DFT results

* icosahedral boron arsenide (B6As), (10-11) slab, film 9.7 angstroms in thickness: PBEsol average distance from each atom to its closest neighbor 1.768 Å, separation of the film's two opposite outermost atomic planes 9.224 Å, smallest interatomic separation 1.660 Å
* mercury [P6/mmm]: PBE electronic density of states near the Fermi level (within about 0.4 eV) 0.170 states/eV per atom
* TiNbC2 [P4/mmm]: PBEsol electronic density of states near the Fermi level (within about 0.2 eV) 0.319 states/eV per atom, average vF 6.411 10⁵ m/s
* GaAlO3 [R32], Ge incorporated on the Ga sublattice, Ge doping level: 25%: mBJ total spin magnetic moment of the cell 1 Bohr magnetons, highest spin magnetic moment among all atomic sites 0.458 Bohr magnetons
* In3GaSb4 [Cm]: PET-MAD-S 1.6 (machine-learned potential) B0 44 GPa
* PbSnSe3, two-dimensional (2D) nanosheet: PBE electronic density of states near the Fermi level (within about 0.4 eV) 0.349 states/eV per atom
* CSi7 [R3], Al incorporated on the Si sublattice (site 2 of 3), 1 out of 28: SevenNet-0 (machine-learned potential) substitution energy E_sub 0.29 eV
* Ga2AsBi [R3m], Sn substituting for As, 1 in 13: r2SCAN electronic density of states near the Fermi level (within about 0.4 eV) 0.093 states/eV per atom